Simulation summary

* AuTlS (Pmma): r2SCAN+rVV10 calculated direct band gap 0.43 eV, calculated band gap in the presence of spin-orbit coupling 0.00 eV
* C6H18N2O10Te2V2 (P2_1/c): HSE calculated direct band gap 4.38 eV, calculated band gap in the presence of spin-orbit coupling 4.30 eV
* PuPbLi2Br8 (P-1): r2SCAN+rVV10 calculated direct band gap 0.75 eV, calculated band gap in the presence of spin-orbit coupling 0.64 eV
* Cs2NaPu3O12 (R-3m): r2SCAN+U calculated direct band gap 1.42 eV, calculated band gap in the presence of spin-orbit coupling 0.94 eV
* C5H6Br2S5 (P-1): r2SCAN+rVV10 calculated direct band gap 1.61 eV
* YKAs2O7 (C2): r²SCAN calculated direct band gap 4.65 eV
* ZnFeSnO4 (P4122): HSE calculated direct band gap 1.13 eV, calculated band gap in the presence of spin-orbit coupling 1.13 eV
* LiCaP3O9 (P-1): HSE calculated direct band gap 7.77 eV, calculated band gap in the presence of spin-orbit coupling 7.74 eV
* Cs2CeNp3O12 (R-3m): HSE calculated direct band gap 3.51 eV
* C2HK5N4 (P4/ncc): r2SCAN+rVV10 calculated direct band gap 4.46 eV
* PaSrLi2Br8 (P-1): HSE calculated direct band gap 3.26 eV
* TlHBr2 (I4/mcm): HSE calculated direct band gap 2.76 eV, calculated band gap in the presence of spin-orbit coupling 2.51 eV, calculated SOC-corrected minimum direct gap 2.51 eV